1. β-Si₃N₄(0001) surface with 6.0 NH₂ groups and 6.0 NH groups per nm², etch step (*N)2(*NH)Si(CH3) + HF(g) + H2O(g) → (*N)2SiF(CH3)···*NH2 + H2O(g) (HF adding across the Si-N back bond (to *NH), with H2O as the proton's relay), periodic slab with a lateral area of 1.50 nm²: r2SCAN+rVV10 (remark: this method missed its lab check on barriers; a proton is already shared or passed in the adsorbed state) energy barrier from the adsorbed reactants to the transition state 1.35 eV
2. clean Cu(100), reaction H2 → H* + H* (dissociative adsorption), 1.01 nm² slab cell: r2SCAN+rVV10 (remark: this method missed its lab check on barriers) activation barrier from the adsorbed state 0.32 eV, transition state energy with respect to the isolated reactants 0.23 eV, ΔE‡_rev 0.88 eV, energetic span δE, max(E_j − E_i) with state j after state i 0.32 eV
3. amorphous SiO₂ with a surface OH density of 4.1 nm⁻², reaction O-H* + O-Nb(NtBu)(NEt2)2* → (O)2Nb(NtBu)(NEt2)* + HNEt2 (later ligand exchange; following O-H* + Nb(NtBu)(NEt2)3 → O-Nb(NtBu)(NEt2)2* + HNEt2; the grafted Nb is bonded to one O of the surface), periodic cell with a 1.45 nm² cross section: rev-vdW-DF2//r2SCAN+rVV10 (remark: r2SCAN+rVV10 missed its lab check on barriers; may be largely strain; one patch of a glass that a learned potential made) forward activation energy E_a (from the initial state) 0.28 eV, reverse barrier height measured from the adsorbed product state 0.58 eV, overall barrier E_b (biggest climb from any state to a downstream state, up to and including desorption) 0.56 eV
4. bare amorphous Al2O3, etch step Cl2(g) → Cl (on 1 Al) + Cl (on 1 O), with the surface's Al-O formed (Cl2 breaking its Cl-Cl bond), 1.11 nm² cell: HSE06-D3(BJ)//r2SCAN+rVV10 (remark: not checked against measurements; one patch of a glass that a learned potential made) energy barrier from the adsorbed reactants to the transition state 0.62 eV, barrier height relative to the separated reactants 0.08 eV, backward activation energy E_a,b 0.34 eV
5. clean Ta(110), reaction Me* → CH2* + H* (ligand's decomposition on a metal; following CH4 → Me* + H), 1.23 nm² slab cell: r2SCAN+rVV10 forward activation energy 0.30 eV, ΔE‡_rev 1.08 eV
6. Si(110):H (1 H per top Si), etch step H2O2(g) → H2O (near the surface, with no covalent bond to it) + O (on the site's own Si and its neighbour Si), with the surface's Si-Si parted (the first reaction of H2O2 near the Si-Si back bond of (*Si)(*SiH)SiF2; once the site has reacted with 1 HF), periodic slab with a lateral area of 1.25 nm²: r2SCAN+rVV10 (remark: this method missed its lab check on barriers; another bond may react more easily) energy barrier from the adsorbed reactants to the transition state 0.27 eV, barrier height relative to the separated reactants -0.08 eV, backward activation energy E_a,b 5.54 eV
7. amorphous Si2N2O with 1.7 NH2, 3.4 OH and 3.4 NH per nm², etch step (*NH)2(*O)Si(OH) + HF(g) + HF(g) → (*NH)(*O)SiF(OH) + *NH2 + HF(g) (HF breaking the Si-N back bond, with a second HF as the proton's relay), at the Si that starts bonded to O at 1.62, O at 1.66, N at 1.70 and N at 1.73 Å, whose 1.73 Å bond breaks, 1.18 nm² cell: HSE06-D3(BJ)//r2SCAN+rVV10 (remark: r2SCAN+rVV10 missed its lab check on barriers; a higher saddle may lie on the way; its edge-sharing tetrahedra may be unusually reactive; one patch of a glass that a learned potential made; one site of one small amorphous model; the surface is metastable, as it has a lower form) energy barrier from the adsorbed reactants to the transition state 0.84 eV, barrier height relative to the separated reactants -0.76 eV, activation energy of the reverse reaction starting from the adsorbed products 0.83 eV
8. clean Si₀.₇₅Ge₀.₂₅(001)-(2×1) surface of a layer commensurate with the silicon lattice (−1.0% in-plane strain), reaction Se (adatom) + Si (top layer) → Se (top layer) + Si (adatom) (an adatom's exchange into the top layer), 2.36 nm² slab cell: RPBE//r2SCAN+rVV10 (remark: not checked against measurements; a bare dimer is flat rather than buckled in some state; one random arrangement of the alloy) E_a, largest rise from a local minimum to a saddle point 1.66 eV, E_a,rev (largest minimum-to-saddle rise) 1.32 eV
9. adsorbate-free rutile TiO₂(110), reaction SiH3(NiPr2) → SiH3* + NiPr2* (dissociative adsorption), 1.15 nm² slab cell: rev-vdW-DF2//r2SCAN+rVV10 (remark: r2SCAN+rVV10 missed its lab check on barriers; sensitive to the slab's thickness) activation barrier from the adsorbed state 1.02 eV, transition state energy with respect to the isolated reactants 0.13 eV, ΔE‡_rev 1.54 eV, energetic span δE, max(E_j − E_i) with state j after state i 1.02 eV
10. LaF₃(0001) surface, ligand transfer F* + Ga(NMe2)3 → NMe2* + GaF(NMe2)2, which hands NMe2 to a top La atom (originally bonded to 9 F), lateral cell area of 1.33 nm²: rev-vdW-DF2//r2SCAN+rVV10 (remark: r2SCAN+rVV10 missed its lab check on barriers; a higher saddle may lie on the way; a lower path may exist) intrinsic activation energy (relative to the adsorbed reactant) 1.58 eV, TS energy relative to separated reactants 0.13 eV, activation energy of the reverse reaction, measured from the adsorbed products 0.18 eV, largest cumulative energy rise from any state to a later one on the reaction and desorption pathway 2.61 eV
11. Si₀.₅Ge₀.₅(100)-(2×1) slab with every dimer atom bonded to a single Cl, etch step (*Ge)GeCl3 + *Ge-Cl → *Ge + *Ge + GeCl4(g) (GeCl4 leaving, with a neighbour's Cl; once the site has reacted with 2 Cl2), Ge site, starting bond distances to Cl/Cl/Cl/Ge = 2.17/2.17/2.18/2.57 Å, 1.22 nm² cell: r2SCAN+rVV10 (remark: this method missed its lab check on barriers; a lower path may exist; includes the strain of a crowded layer; one random arrangement of the alloy) E_TS − E_intermediate 0.56 eV, activation energy of the reverse reaction, measured from the adsorbed products 0.81 eV
12. otherwise H-terminated diamond (110) surface, reaction Br* + H* → HBr(g) (recombinative desorption) at two bonded surface atoms (C-Br and C-H), 1.07 nm² slab cell: ωB97M-V//r2SCAN+rVV10 with a CCSD(T) cluster correction (remark: r2SCAN+rVV10 missed its lab check on barriers; a higher saddle may lie on the way; a lower path may exist; the products lie above the transition state; the saddle covers only part of the step; the saddle may be that of another motion; the surface rearranged as it relaxed) forward activation energy 2.14 eV
13. hydroxylated m-HfO₂(1̄11) with 2.3 terminal and 2.3 bridging OH groups per nm², reaction O-Zr(C5H5)(NMe2)2* + H2O → O-Zr(C5H5)(NMe2)(OH)* + HNMe2 (co-reactant's ligand exchange; following O-H* + ZrCp(NMe2)3 → O-Zr(C5H5)(NMe2)2* + HNMe2; the grafted Zr is bonded to two O of the surface), 1.31 nm² slab cell: rev-vdW-DF2//r2SCAN+rVV10 (remark: r2SCAN+rVV10 missed its lab check on barriers; a higher saddle may lie on the way; the barrier may be largely the molecule's release from another site) activation barrier from the adsorbed state 1.99 eV, transition state energy with respect to the isolated reactants 0.82 eV, reverse reaction barrier relative to the adsorbed product state 0.80 eV
14. GaAs (110) surface, otherwise clean, reaction AsH3(g) + Cl* → AsH2* + HCl(g) (exchange with a surface group; the molecule's H atom bonds to the surface group's Cl atom, and the rest of the molecule stays on the surface) at a surface Ga atom, neighbouring As atom carrying H, lateral cell area 1.35 nm²: HSE06-D3(BJ)//r2SCAN+rVV10 (remark: not checked against measurements; the barrier may be largely the molecule's release from another site) activation barrier from the adsorbed state 1.43 eV, transition state energy with respect to the isolated reactants 0.36 eV, reverse reaction barrier relative to the adsorbed product state 0.03 eV, max(E_j − E_i) over all states i and later states j of the reaction path, including the desorbed state 1.80 eV
15. fluorinated Y₂O₃(111) surface of the bixbyite phase at a F coverage of 3.1 nm⁻², ligand transfer F* + Si(CH3)4 → CH3* + SiF(CH3)3, which hands CH3 to a top Y atom (originally bonded to 3 O and 3 F), lateral cell area of 1.94 nm²: r2SCAN+rVV10 (remark: this method missed its lab check on barriers; the reagent may bind far more strongly at the surface's O) intrinsic activation energy (relative to the adsorbed reactant) 2.85 eV, largest cumulative energy rise from any state to a later one on the reaction and desorption pathway 2.85 eV
16. RuAl(110) with 1.0 Cl per nm² on its terrace, etch step *RuCl2 + *Cl → RuCl3(g) (the Ru is an adatom, and takes Cl from the terrace), 1.00 nm² cell: RPBE//r2SCAN+rVV10 (remark: not checked against measurements; its electronic state is in doubt; r2SCAN+rVV10's magnetism here may be an artefact) barrier height 0.63 eV, activation energy of the reverse reaction, measured from an intermediate 0.13 eV
17. amorphous GeSe₂ network, reaction Se-Se + HBr → Se-Br + H-Se of one molecule with one Se-Se bond, mean value for 3 representative bonds: r2SCAN+rVV10 (remark: barely checked against measurements; a learned potential made the glass; probably about 0.2 eV too low, to judge by coupled cluster on molecules; many such bonds gave no path; at some sites the attacked bond doesn't fully break) E_a (from the molecule's lowest state next to the bond) 1.44 eV
18. clean (110) surface of InAs, reaction AsH3(g) → AsH2* + H* (dissociative adsorption; AsH2 goes to the In atom and H to the As atom) at two bonded surface atoms (bare In and bare As), 1.57 nm² slab cell: ωB97M-V//r2SCAN+rVV10 (remark: r2SCAN+rVV10 missed its lab check on barriers) activation barrier from the adsorbed state 1.52 eV, transition state energy with respect to the isolated reactants 0.90 eV, ΔE‡_rev 1.62 eV
19. Ti(0001) with 0.8 I per nm² on its terrace, etch step *TiI3 + *I → TiI4(g) (the Ti is an adatom, and takes I from the terrace), 1.19 nm² cell: r2SCAN+rVV10 (remark: not checked against measurements; r2SCAN+rVV10's magnetism here may be an artefact) barrier height 0.43 eV, activation energy of the reverse reaction, measured from the adsorbed products 0.08 eV, largest cumulative energy rise from any state to a later one on the reaction and desorption pathway 6.74 eV
20. bare monoclinic WO3(001), reaction MeOH → OMe* + H* (dissociative adsorption), 1.08 nm² cell: RPBE//r2SCAN+rVV10 (remark: r2SCAN+rVV10 missed its lab check on barriers; the saddle may be that of another motion) activation barrier from the adsorbed state 1.42 eV, transition state energy with respect to the isolated reactants 1.10 eV, ΔE‡_rev 0.02 eV
21. a-SiOₓ (x = 1.75, Si₄₀O₇₀ model), reaction Si-O + HBr → Si-Br + H-O of one molecule with one Si-O bond, at the bond site of the lowest-energy saddle point identified: PBE0-D3(BJ) on r2SCAN+rVV10 geometries (remark: barely checked against measurements; the glass is a bond-switching model; probably about 0.2 eV too low, to judge by coupled cluster on molecules) E_a (from the molecule's lowest state next to the bond) 0.46 eV
22. (2×1)-reconstructed Ge(100) surface with one OH/H pair on every dimer and all OH on the same side of the row, etch step (*Ge)2(*GeH)Ge(OH) + HBr(g) → (*Ge)2(*GeH)GeBr + H2O(g) (HBr replacing OH), the Ge whose 1.80 Å bond is severed, initially bonded to O (1.80 Å) and Ge (2.44, 2.45, 2.52 Å), simulation cell of 1.28 nm²: HSE06-D3(BJ)//r2SCAN+rVV10 with a ωB97M-V cluster correction (remark: r2SCAN+rVV10 missed its lab check on barriers; a higher saddle may lie on the way; a proton is already shared or passed in the adsorbed state; the saddle covers only a later part of the step) energy barrier from the adsorbed reactants to the transition state 0.24 eV
23. hydroxylated rutile SnO₂(110) with 4.7 terminal OH and 4.7 bridging OH per nm², reaction O-H* + SiH3(NiPr2) → O-SiH3* + HNiPr2 (first ligand exchange), 1.29 nm² slab cell: HSE06-D3(BJ)//r2SCAN+rVV10 (remark: r2SCAN+rVV10 missed its lab check on barriers; a higher saddle may lie on the way; a lower path may exist; other bonds change too; sensitive to the slab's thickness) activation barrier from the adsorbed state 0.22 eV, transition state energy with respect to the isolated reactants -0.45 eV, max(E_j − E_i) over all states i and later states j of the reaction path, including the desorbed state 0.22 eV
24. otherwise clean GaN(101̄0), one Sc in the nearest like top site (not bonded to the site), reaction H* + H* → H2(g) (recombinative desorption) at two bonded surface atoms (Ga-H and N-H), 1.32 nm² slab cell: HSE06-D3(BJ)//r2SCAN+rVV10 (remark: r2SCAN+rVV10 missed its lab check on barriers) forward activation energy 2.48 eV, reverse reaction barrier relative to the adsorbed product state 0.71 eV